Ni₃Ta₂S₈ (Pbam, #55), S-site vacancy (VS), site 4h at 0.08 0.36 0.5
functional: r²SCAN with HSE06 band edges
remark: further charges may be stable
unpaired electrons (charge +1): 1

PdMg₂O₄ (2 0 1) surface (Cmmm, #65), O termination above Mg₂PdO₂, from the bulk band edges
functional: r2SCAN
ionization potential: 6.04 eV

MgPSeS₂ (C2/m, #12), Se-site vacancy (VSe)
functional: HSE06
transition level above valence band (+2/+1): 0.14 eV
transition level below conduction band (+2/+1): 3.31 eV
transition level above valence band (+1/0): 0.31 eV
transition level below conduction band (+1/0): 3.14 eV

InZnON (0 1 0) surface (Pmc2₁, #26), InO termination above ZnN, from the bulk band edges
functional: HSE06
ionization potential: 5.65 eV

RbLaW₂O₈ (rubidium lanthanum tungstate) (C2/m, #12), La-site Mg (MgLa), in the growth that favours it most
functional: r²SCAN with HSE06 band edges
formation energy with Fermi level in mid gap: 1.73 eV

monazite-type bismuth orthophosphate, O-site F (FO), site 4e at 0.41 0.2 0.12, in the growth that favours it most
functional: r²SCAN with HSE06 band edges
remark: further charges may be stable
formation energy with Fermi level at valence band top (charge +1): -2.91 eV
formation energy with Fermi level at valence band top (charge -1): 5.65 eV

Mg₃Sb₂ (trimagnesium diantimonide) (P-3m1, #164), (10-11) slab, Mg termination above Sb, from the bulk band edges
functional: r²SCAN+rVV10
electron affinity: 3.18 eV
measured: Mg3Sb2 (P-3m1): electron affinity 3 eV

CdTe (cadmium(II) telluride), Hf interstitial migration, q=+4
functional: RPA+ on r²SCAN's orbitals
remark: this method missed its lab check
migration barrier (in all three dimensions): 1.81 eV

V₄Al₂O₉ (0 0 1) surface (C2/c, #15), V termination above 3 O
functional: r²SCAN+U
moment within spheres of topmost atoms (V): 1.29 μB

WYN₃ (C2/c, #15), electron trapped by its own lattice distortion
functional: r2SCAN
remark: no self-trapped carrier was found
trapping energy: 0.00 eV

Pd₆Ca₂Ge (1 0 0) surface (C2/m, #12), CaPd₂ termination above Pd
functional: r2SCAN
surface energy: 1.23 J/m²

rutile germanium(IV) oxide, Al–Ga complex (AlGe–GaGe)
functional: PBE0
binding energy (positive if they attract) (Al_Ge(0) + Ga_Ge(0) → Al_Ge–Ga_Ge(0)): 0.26 eV
binding energy (positive if they attract) (Al_Ge(0) + Ga_Ge(-1) → Al_Ge–Ga_Ge(-1)): 0.25 eV
binding energy (positive if they attract) (Al_Ge(-1) + Ga_Ge(-1) → Al_Ge–Ga_Ge(-2)): -0.36 eV